Simulation summary

| compound | space group | case | method | remark | Si 2p XPS chemical shift vs. the equivalent site in the defect-free crystal [eV] | Si 2p core-level binding energy shift relative to the average over Si sites in the perfect crystal [eV] |
|---|---|---|---|---|---|---|
| 4H-SiC | P6<sub>3</sub>mc, No. 186 | Ti at the Si position next to a H interstitial defect, 4H polytype, charge +1, on the Si site with 4 C at 1.88 to 1.89 Å, atom: Si with 4 C at 1.84 to 1.98 Å and 1 Ti at 2.57 Å, 2.6 Å from the defect | PBEsol ΔSCF on r²SCAN geometries | such values missed their lab check; the frozen core may make Si's shifts 10 to 20% too large | 0.59 | 0.61 |